{"compound": "Ba2MgGa7", "space_group": "P-4m2", "method": "r²SCAN", "absorption of a small sphere in water (400 to 700 nm) [μm²/μm³]": 12, "absorption of a small sphere in water (700 to 1350 nm) [μm²/μm³]": 5.2}
{"compound": "TiCuAuGa intermetallic", "space_group": "F-43m, cubic", "method": "r²SCAN", "absorption of a small sphere in water (400 to 700 nm) [μm²/μm³]": 14, "absorption of a small sphere in water (700 to 1350 nm) [μm²/μm³]": 5.8}